DFT results

| Crystal | Symmetry | Functional | Result |
|---|---|---|---|
| YFI2 | P63/mmc | r²SCAN+D3(BJ) | hole eff. mass (directional harmonic avg.) 0.674 m_e |
| strontium pyrotantalate | C2/m | GGA-PBEsol | hole eff. mass (directional harmonic avg.) 1.661 m_e; modulus of rigidity (Hill average) 25.70 GPa; Hill Young's modulus EH 70.33 GPa; maximum zone-centre phonon frequency ω_max of the modelled cell 873.9 cm-1; VRH Poisson's ratio 0.368; longitudinal sound velocity vl (polycrystalline) 4.703 km s⁻¹ |